Simulation summary

Task: estimate the OFR2 result for cubic Cr3Si in #223 (-1% biaxial strain in the (111) plane).
Answer: D(E) averaged from about 0.2 eV below to about 0.2 eV above E_F 0.662 states/eV per atom, E(ε) − E(0) 3.752 meV/atom and mean in-plane stress σ_∥ (positive = tensile) -5.543 GPa

Task: estimate the r2SCAN meta-GGA result for tetragonal Cu2ZnPbSe4 in #82 (at 2 GPa).
Answer: D(E) averaged from about 0.2 eV below to about 0.2 eV above E_F 0.235 states/eV per atom

Q: What does HSE06 hybrid DFT give for trigonal CaScCu2Ga2 in #164?
A: The D(E) averaged from about 0.2 eV below to about 0.2 eV above E_F is 0.354 states/eV per atom, the G_VRH is 44.36 GPa, the E_Hill is 108.5 GPa, the elastic constant C11 is 171.1 GPa, the elastic constant C12 is 48.95 GPa and the elastic constant C13 is 19.33 GPa.

Task: estimate the TM result for tetragonal Ir3Ga2Al in #123 (+1.5% biaxial strain in the (001) plane) (remark: doubtful: the average over energy may be far from the value at the Fermi level itself, and can even change the other way).
Answer: D(E) averaged from about 0.2 eV below to about 0.2 eV above E_F 0.485 states/eV per atom

Q: What does r²SCAN+SOC give for ScPt2Si2 in C2/m?
A: The D(E) averaged from about 0.2 eV below to about 0.2 eV above E_F is 0.311 states/eV per atom.

Q: What does DFT (PBEsol) give for orthorhombic CuGe2P3 in #44 (on the lattice of CuGe2As3)?
A: The D(E) averaged from about 0.2 eV below to about 0.2 eV above E_F is 0.112 states/eV per atom.

Task: estimate the DFT (PBEsol) result for monoclinic Ca3RhC4 in #12.
Answer: D(E) averaged from about 0.2 eV below to about 0.2 eV above E_F 0.213 states/eV per atom, G_VRH 32.03 GPa, E_Hill 83.81 GPa, polycrystalline Poisson's ratio ν (Hill average) 0.308, v_L (polycrystal) 5.663 km/s and transverse acoustic velocity v_T in polycrystalline form 2.982 km/s

Task: estimate the DFT (PBEsol) result for tetragonal ZrGeSb in #129 (+1% uniaxial strain along [001]).
Answer: D(E) averaged from about 0.2 eV below to about 0.2 eV above E_F 0.332 states/eV per atom, E(ε) − E(0) 1.264 meV/atom and stress along the uniaxial loading direction (positive for tension) 1.861 GPa

Task: estimate the r2SCAN meta-GGA result for monoclinic MoNbW2C2 in #6.
Answer: D(E) averaged from about 0.2 eV below to about 0.2 eV above E_F 0.392 states/eV per atom, orientationally averaged unscreened plasma frequency 5.682 eV and direction-averaged resistivity scaling figure of merit (ρ_0λ) 10.16 10⁻¹⁶ Ω m²

Task: estimate the r2SCAN meta-GGA result for hexagonal ScTe in #187.
Answer: D(E) averaged from about 0.2 eV below to about 0.2 eV above E_F 1.336 states/eV per atom, mean Fermi speed 2.583 10⁵ m/s, orientationally averaged unscreened plasma frequency 3.524 eV, intraband plasma frequency ω_p (E ∥ ab) 3.607 eV, c-axis Drude plasma frequency 3.350 eV and direction-averaged resistivity scaling figure of merit (ρ_0λ) 12.38 10⁻¹⁶ Ω m²

Q: What does DFT (PBEsol) give for cubic Rh7Ga in #225 (+2.4% uniaxial strain along [001], other dimensions held)?
A: The D(E) averaged from about 0.2 eV below to about 0.2 eV above E_F is 1.079 states/eV per atom, the E(ε) − E(0) is 9.573 meV/atom and the stress along the uniaxial loading direction (positive for tension) is 9.041 GPa.

Q: What does r²SCAN-L give for rhombohedral ordered AlP0.5As0.5 in #166 (+2.4% biaxial strain in the (0001) plane, other dimensions held)?
A: The D(E) averaged from about 0.2 eV below to about 0.2 eV above E_F is 0.351 states/eV per atom, the E(ε) − E(0) is 12.69 meV/atom and the mean in-plane stress σ_∥ (positive = tensile) is 4.883 GPa.